DFT results

r2SCAN, with PBEsol+U's ε∞ predicts that tetragonal Mn<sub>2</sub>O<sub>7</sub>Sr<sub>3</sub> (I4/mmm) has a static permittivity of 34.1.
HSEsol gives Li2Ti3Pd2AuIn3 (P3m1) a static permittivity of 29.9.
HSE06+D3 gives tetragonal Cu<sub>2</sub>Te<sub>4</sub>TiZn (I-42m) a static permittivity of 13.3.
HSE06 predicts that trigonal NaAgTa2N4 (P-3m1, No. 164) has a static permittivity of 352.3.
r2SCAN+U, with HSE06's ε∞ gives tetragonal B<sub>2</sub>FeO<sub>4</sub> (I-42d) a static permittivity of 8.3.
r2SCAN+rVV10, with HSE06's ε∞ gives monoclinic CsF<sub>4</sub>Hg (C2/c) a static permittivity of 6.0.
r2SCANh gives SrCN2 (Pnnm) a static permittivity of 7.2.
r2SCANh gives rhombohedral BaO<sub>6</sub>TaTiTl (R3m) a static permittivity of 48.1.
r²SCAN gives AgIn2AlO5 (P-6m2) a static permittivity of 9.0.
r2SCAN+U, with HSE06's ε∞ predicts that tetragonal Ba<sub>3</sub>NiO<sub>5</sub>Sr (P4/nmm) has a static permittivity of 38.1.
r²SCAN predicts that orthorhombic CsRbHfWO9B2 (Pna2_1) has a static permittivity of 25.8.
r2SCANh predicts that rhombohedral BaNbO<sub>6</sub>Ta (R3) has a static permittivity of 11.9.